DFT results

Formula & System & Theory & Remark & 0 K thermochemical threshold energy [eV] \\
\hline
gas-phase dissociative electron attachment e⁻ + EtCpH → C6H7 (SMILES [CH2]C1=CC=CC1) + CH3⁻ & parent molecule: 1-ethylcyclopentadiene & B2GP-PLYP-D3(BJ)//ωB97X-D3(BJ) & not checked against measurements; spin-contaminated & 2.98 \\
polar dissociation of an isolated InF(OH)$_2$ molecule to InF(OH)⁺ and OH⁻ by electron impact & - & ωB97M-V//ωB97X-D3(BJ) & not checked against measurements & 10.08 \\
electron-impact ion-pair formation from gas-phase Si$_2$H$_5$Cl producing SiH$_2$Cl⁻ and SiH$_3$⁺ & parent molecule: chlorodisilane & PBE0-D3(BJ)//ωB97X-D3(BJ) & not checked against measurements & 9.62 \\
IrOCl$_2$ + O⁻ channel of DEA to gaseous IrO$_2$Cl$_2$ & - & CCSD(T)//ωB97X-D3(BJ) & not checked against measurements; some of this molecule's thresholds have a large triples correction & 1.79 \\
CBr$_2$I + I⁻ channel of DEA to gaseous CBr$_2$I$_2$ & - & CCSD(T)//ωB97X-D3(BJ) & not checked against measurements & -1.32 \\
gas-phase dissociative electron attachment e⁻ + SiF3(NHMe) → SiF2(NHMe)⁻ + F & - & B2GP-PLYP-D3(BJ)//ωB97X-D3(BJ) & not checked against measurements & 5.34 \\
the gas-phase dissociative ionization e⁻ + YS → Y + S⁺ + 2 e⁻ & - & r2SCAN-D4//ωB97X-D3(BJ) & not checked against measurements; an atom's spin-orbit lowering may be too small & 15.94 \\
gas-phase ion-pair formation e⁻ + SeH(OEt) → SeH⁻ + OEt⁺ (rearranged) + e⁻ & - & r2SCAN-D4//ωB97X-D3(BJ) & not checked against measurements & 6.28 \\
gas-phase ion-pair formation e⁻ + ZrCl2(OtBu) → ZrCl2⁻ + OtBu⁺ (rearranged) + e⁻ & - & r2SCAN-D4//ωB97X-D3(BJ) & not checked against measurements & 9.85 \\
dissociative electron ionisation of isolated SiH(NSi$_2$H$_6$) (products: SiH, rearranged NSi$_2$H$_6$⁺, 2 e⁻) & - & B2GP-PLYP-D3(BJ)//ωB97X-D3(BJ) & not checked against measurements & 10.38 \\
ionizing electron–AlBr$_3$(CO) collision producing AlBr$_3$ + CO⁺ + 2e in the gas phase & - & B2GP-PLYP-D3(BJ)//ωB97X-D3(BJ) & not checked against measurements & 14.51 \\
the gas-phase dissociative electron attachment e⁻ + GaMe2(AsH3) → GaMe(AsH3)⁻ + CH3 & - & CCSD(T)//ωB97X-D3(BJ) & not checked against measurements & 1.48 \\
the gas-phase dissociative ionization e⁻ + SrBr2 → SrBr⁺ + Br + 2 e⁻ & - & r2SCAN-D4//ωB97X-D3(BJ) & not checked against measurements & 9.88 \\
gas-phase dissociative ionization e⁻ + MoO(acac)2 → Mo(acac)2 + O⁺ + 2 e⁻ & acac: acetylacetonato & PBE0-D3(BJ)//ωB97X-D3(BJ) & not checked against measurements & 19.53 \\
the gas-phase dissociative electron attachment e⁻ + BiF → Bi⁻ + F & - & PBE0-D3(BJ)//ωB97X-D3(BJ) & not checked against measurements & 2.75 \\
the gas-phase dissociative ionization e⁻ + IrCp(C4H6) → IrCp + 1,3-C4H6⁺ + 2 e⁻ & ligand: butadiene & PBE0-D3(BJ)//ωB97X-D3(BJ) & not checked against measurements & 13.48 \\